Simulation summary

formula & case & method & remark & result \\
\hline
aminated monoclinic HfO$_2$(001) surface with 3.8 NH$_2$ and 3.8 OH groups per nm² (all in bridging sites) & reaction [C6H6N]* + HfCl4 → Cl* + [C6H6N]HfCl3 at a full inhibitor layer of aniline (bound by aniline + NH2* → C6H6N* + NH3; 3.8 per nm²), 1.06 nm² cell, gas at 10 Pa & transition-state theory on r2SCAN+rVV10 & not checked against measurements; no saddle was found; the products lie above the transition state; the slab has a lower form; with estimated vibrations & log10 of the reaction probability per collision (250 °C) -9.3 \\
clean TiN(100) & Mo(CO)6 adsorbed on a full inhibitor layer of butylamine (bound by BuNH2 → C4H10N* + ½ H2; 5.6 per nm²), less one molecule per cell,, 1.78 nm² cell & optB88-vdW//r2SCAN+rVV10 & not checked against measurements; the adsorbed precursor has a lower state, perhaps behind a barrier & molecular adsorption energy (negative if bound) -0.47 eV \\
clean Ru(0001) surface & HfCl4 adsorbed on a full inhibitor layer of CF3C2H4SH (bound by CF3C2H4SH → C3H4SF3* + ½ H2; 5.7 per nm²), less one molecule per cell,, 1.57 nm² cell & transition-state theory on r2SCAN+rVV10 & not checked against measurements; the reference layer relaxed to a lower form; with estimated vibrations & log10 of the rate constant of molecular desorption in s⁻¹ (150 °C) 12.7 \\
clean W(110) surface & reaction C8H17S* + H2O → OctSH + OH* at a full inhibitor layer of 1-octanethiol (bound by OctSH → C8H17S* + ½ H2; 6.1 per nm²), 1.48 nm² cell & RPBE//r2SCAN+rVV10 & r2SCAN+rVV10 missed its lab check on layers' densities and losses; a higher saddle may lie on the way & transition-state energy (relative to the separated reactants) 1.97 eV \\
amorphous SiO2 with 4.1 OH per nm² & bis(1-dimethylamino-2-propoxo)nickel adsorbed on a full inhibitor layer of (dimethylamino)trimethylsilane (bound by SiMe3(NMe2) + H* → SiC3H9* + C2H7N; 2.8 per nm²), 1.45 nm² cell & transition-state theory on optB88-vdW//r2SCAN+rVV10 & not checked against measurements; crowded by its periodic images; one patch of a glass that a learned potential made; the slab has a lower form; with estimated vibrations & log10 of the rate constant of molecular desorption in s⁻¹ (150 °C) 9.7; log10 of the rate constant of molecular desorption in s⁻¹ (250 °C) 11.5; log10 of the rate constant of molecular desorption in s⁻¹ (350 °C) 12.7 \\
clean Cu(111) surface & reaction C12H28NSi* + H2 → SiMe2(nOct)(NMe2) + H* at a full inhibitor layer of (dimethylamino)dimethyl(octyl)silane (bound by SiMe2(nOct)(NMe2) → SiC12H28N* + ½ H2; 1.3 per nm²), 1.48 nm² cell & r2SCAN+rVV10 & this method missed its lab check on layers' densities and losses & reaction energy (from the separated reactants to the adsorbed products) -0.88 eV; reaction energy (from the separated reactants to the separated products) 0.71 eV; desorption energy of the gaseous product 1.59 eV \\